1. a-In–Ga–Zn–O with cation ratio In:Ga:Zn = 4:1:1, O atom (bonded to 2 In and 2 Zn; 2.95 Å from the defect) at an O vacancy holding one H (charge +1; as H on metal; the missing O was bonded to 4 In; nearest metals In at 2.0 Å, In at 2.3 Å, In at 2.6 Å, In at 2.6 Å and In at 3.5 Å): LAK on r²SCAN geometries (remark: such values missed their lab check; a learned potential made the glass; the sign means little, as η is near 1) quadrupole coupling C_Q of ¹⁷O -3.07 MHz
2. Ga–Y pair (neutral atoms, isolated), lowest electronic state found, spin-unrestricted: scalar-relativistic r²SCAN net number of unpaired spins (2.2 Å apart) 4
3. the reaction Al(CH3)F2* → Al(CH3)F* + F* on Al-terminated Al3Ti(110): optB88-vdW//rev-vdW-DF2 (remark: this method puts whole depositions too far uphill) reaction energy (each species adsorbed separately) 0.49 eV
4. the gas-phase reaction Ir(MeCp)(C2H4)2 → Ir(MeCp)(C2H4) + C2H4: a collision-limit estimate on PBE0-D3(BJ) (remark: not checked against measurements) log10 of an upper bound on the high-pressure rate constant in s⁻¹ (200 °C) -3.8, log10 of an upper bound on the high-pressure rate constant in s⁻¹ (300 °C) 0.1, log10 of an upper bound on the high-pressure rate constant in s⁻¹ (400 °C) 2.9
5. Ir_4 on clean IrO$_2$(110), lowest form found, unreacted with the surface: r²SCAN+rVV10 (remark: this method missed its lab check; may include a change of the surface itself; the thin slab distorts) binding energy per atom against isolated adatoms (positive if bound) 1.57 eV, energy to detach one atom as an isolated adatom 2.75 eV, energy per atom relative to the bulk metal 1.61 eV, binding energy per atom against free atoms (positive if bound) 5.97 eV, energy to split into adsorbed clusters of 2 and 2 atoms 2.31 eV
6. ligand dissociation step Ru(acac)2* → Ru(acac)* + acac* over Ru(0001), acac: acetylacetonate: r²SCAN+rVV10//rev-vdW-DF2 (remark: the same calculation in rev-vdW-DF2 missed its lab check) activation barrier from the adsorbed reactant 0.91 eV
7. a-In–Ga–Zn–O with cation ratio In:Ga:Zn = 5:1:3, O atom (bonded to 1 In and 3 Zn; 3.67 Å from the defect) at an O vacancy (charge 0; the missing O was bonded to 2 In, 1 Ga and 1 Zn; nearest metals Ga at 1.8 Å, In at 2.1 Å, In at 2.1 Å, Zn at 2.5 Å and Ga at 3.5 Å): HSE06 on r²SCAN geometries (remark: such values missed their lab check; a learned potential made the glass) quadrupole coupling C_Q of ¹⁷O 3.26 MHz
8. non-crystalline In-Zn oxide of metal composition In:Zn = 2:1, O atom (bonded to 2 In and 1 Zn; to 3 In and 1 Zn without the defect; 3.61 Å from the defect) at interstitial H (charge +1; as a hydroxyl; nearest metals Zn at 2.4 Å, In at 2.7 Å, In at 2.7 Å, Zn at 2.8 Å and In at 2.9 Å): HSE06 on r²SCAN geometries (remark: such values missed their lab check; a learned potential made the glass; includes a lasting rearrangement of the glass) quadrupole coupling C_Q of ¹⁷O -2.75 MHz
9. InGaZnO4 (P2/m), Al on Zn's site next to Li on Zn's site, Ga and Zn ordered in rows, charge 0, atom: Li with 5 O at 1.94 to 2.47 Å, part of the defect: r²SCAN ΔSCF (remark: such values missed their lab check, which had only other elements) core-level Li 1s binding-energy shift (relative to Li on Zn's site at charge -1) 0.41 eV, initial-state part of the Li 1s shift (relative to Li on Zn's site at charge -1) 0.40 eV, final-state (screening) part of the Li 1s shift (relative to Li on Zn's site at charge -1) 0.01 eV
10. Si(110), with one H on each top Si atom, adsorbed product of the step Si-H* + SiMe3(NMe2) → Si-SiMe3* + HNMe2, coverage 0.80 per nm²: r²SCAN on r²SCAN+rVV10 geometries (remark: the product may have lower forms) shift of the vacuum level by the adsorbate (relative to the adsorbate-free surface) -0.30 eV
11. the gas-phase reaction AlEt → Al + Et: PBE0-D3(BJ) Al-C distance to the leaving ligand in the reactant 1.998 Å, total Wiberg-Mayer bond order to the leaving ligand 0.84, relaxed force constant of the bond that breaks 182 N/m, Bader charge on the leaving ligand in the reactant -0.79 e, electronic dissociation energy to unrelaxed fragments 303 kJ/mol
12. pristine (100) surface of TiN, reaction [C4H9O3P]H* + Ru(EtCp)2 → [C4H9O3P]Ru(EtCp)* + EtCpH (Ru(EtCp)2 = bis(ethylcyclopentadienyl)ruthenium) at a full inhibitor layer of butylphosphonic acid (bound by BuPO3H2 → PC4H10O3* + ½ H2; 5.6 per nm²), 1.78 nm² cell, gas at 10 Pa: transition-state theory on rev-vdW-DF2//r²SCAN+rVV10 (remark: not checked against measurements; from a constrained structure, not a true saddle; its electronic state is in doubt; with estimated vibrations) Arrhenius activation energy of the reaction from the adsorbed state (250 °C) 9.30 eV, log10 of the rate constant of the reaction from the adsorbed state in s⁻¹ (250 °C) -76.1
13. NbSi$_2$ (P6$_2$22, no. 180), freestanding 0.22-nm-thick (0001)-oriented thin film, 1 atomic layer, 300 K, current along [11-20]: PBEsol on rescaled r²SCAN geometries (remark: not checked against measurements; another spin state competes) ballistic conductance per width (Fermi level shifted by -0.2 eV) 4.97 G₀/nm, ballistic conductance per width (Fermi level shifted by -0.1 eV) 5.63 G₀/nm, ballistic conductance per width (Fermi level shifted by +0.1 eV) 4.81 G₀/nm, ballistic conductance per width (Fermi level shifted by +0.2 eV) 4.20 G₀/nm
14. a rearranged form of bare monoclinic HfO2(001), after adsorbing 8.5 HCl per nm², 1.05 nm² cell: RPBE//r²SCAN+rVV10 (remark: a rebuilt layer, which a real surface needn't reach) shift of the vacuum level from the unmodified surface (against the potential deep in the slab) 1.13 eV
15. a 6-atom Ir cluster on hydroxylated α-Al2O3(0001), with 15.3 bridging OH per nm², lowest heaped or upright form: r²SCAN+rVV10 shortest Ir-Ir distance within the cluster 2.30 Å, shortest distance to a surface O atom 2.18 Å, net Bader charge on the cluster -0.16 e, net Hirshfeld spin moment on the cluster 0.0 μB, adhesion energy against the free cluster frozen in this shape (positive if bound) 3.81 eV
16. non-resonant production of the fragment ion pair Ga⁺ + NCO⁻ by electron impact on gaseous Ga(NCO): PBE0-D3(BJ)//ωB97X-D3(BJ) (remark: not checked against measurements) thermochemical threshold energy at 0 K 7.22 eV
17. atom of oxygen bound to the Si-terminated (112) face of tetragonal MoSi$_2$ already covered with 16.9 extra silicon atoms per square nanometer, 1.24 nm² cell: RPBE//rev-vdW-DF2 (remark: the same calculation in rev-vdW-DF2 missed its lab check on clean surfaces; the surface itself rearranges; the layer rearranges into a lower form than its reference) formation energy (against H2O(g) and H2(g)) -1.32 eV, change in adsorption energy from the clean surface (positive if weaker) -0.85 eV
18. β-Si$_3$N$_4$, Mn-for-Si substitution (Mn$_\text{Si}$), charge +1, spin 1, about Cs symmetry, nucleus: N with 1 Mn at 1.74 Å and 2 Si at 1.78 Å, 1.74 Å from the atom with the most spin: DFT-HSE06 principal ¹⁴N hyperfine value (smallest in size) -2.97 MHz, principal ¹⁴N hyperfine value (middle in size) -7.37 MHz, principal ¹⁴N hyperfine value (largest in size) -9.55 MHz, core-polarization part of the isotropic ¹⁴N hyperfine coupling 3.58 MHz
19. monoclinic Ga$_2$O$_3$, Mg-Ga pair (Mg$_\text{Ga}$–Ga$_\text{i}$), charge +2, on the Ga site with 4 O at 1.84 to 1.87 Å and the Ga site with 6 O at 1.94 to 2.07 Å: DFT-r2SCAN (remark: such values missed their lab check) initial-state O 1s binding-energy shift from the perfect crystal (one atom 0.9 Å from the defect's centre) 1.36 eV, initial-state O 1s binding-energy shift from the perfect crystal (one atom 2.4 Å from the defect's centre, the lower in value of 2 sorts there) 0.96 eV, initial-state O 1s binding-energy shift from the perfect crystal (mean over 2 atoms 2.4 Å from the defect's centre, the higher in value of 2 sorts there) 1.40 eV, initial-state O 1s binding-energy shift from the perfect crystal (mean over 2 atoms 2.7 Å from the defect's centre) 0.54 eV, initial-state O 1s binding-energy shift from the perfect crystal (mean over 2 atoms 3.2 Å from the defect's centre) 0.54 eV, initial-state O 1s binding-energy shift from the perfect crystal (mean over 2 atoms 3.3 Å from the defect's centre) 1.19 eV
20. oxygen interstitial near the heterointerface of an amorphous Al$_2$O$_3$ film on amorphous InGaZn$_4$O$_7$, 2.3 Å into the amorphous Al2O3 from interface 2, bonded to 3 Al at charge 0, bonded to 3 Al at charge -2: DFT-HSE06 (remark: one site in one model; a metastable level; the defect moves or rebonds away from this site; not converged with the cell's size; this method missed its lab check) transition level above valence band of amorphous Al2O3 (-1/-2) 1.38 eV, transition level below conduction band of amorphous Al2O3 (-1/-2) 4.05 eV
21. the gas-phase dissociative electron attachment e⁻ + MoH(CO) → Mo(CO)⁻ + H: ωB97M-V//ωB97X-D3(BJ) (remark: not checked against measurements; a ground state's spin is unsure; spin-contaminated) thermochemical threshold energy at 0 K 2.06 eV
22. bare Cu(111), butylamine adsorbed, 0.88 nm² cell: r²SCAN+rVV10 molecular adsorption energy (negative if bound) -1.23 eV
23. the gas-phase reaction B(SiMe3)Cl2 → BCl2 + SiMe3: ωB97M-V//PBE0-D3(BJ) (remark: not checked against measurements) bond dissociation enthalpy at 298 K 383.0 kJ/mol, Gibbs energy of reaction at 298 K and 1 bar 335 kJ/mol, Gibbs energy of reaction at 500 K and 1 bar 301 kJ/mol, Gibbs energy of reaction at 700 K and 1 bar 267 kJ/mol
24. near-interface Si dangling bond with two C and one N back-bonds at nitrided SiO2 on 4H-SiC(11-20), 0.6 Å into the 4H-SiC from interface 2, total charge 0, reaction: Si-H → bare Si + H in a nearby bond: DFT-HSE06 (remark: one path at one site in one model; the bonds that change differ from those named; this method missed its lab check) forward barrier 3.20 eV, reverse barrier 0.50 eV, reaction energy (final less initial state) 2.70 eV